## an O vacancy with added N near the interface of amorphous HfO2 on amorphous In2O3, 1.3 Å into the amorphous In2O3 from interface 1
HSE06 results
remark: one site in one model; the glass itself may hold the carrier; the passivant doesn't stay bonded at the defect; the defect moves or rebonds away from this site; includes a wider rearrangement of the stack; an unsure charge correction; this method missed its lab check
(+5/+4) charge transition level above the a-In2O3 VBM: 1.56 eV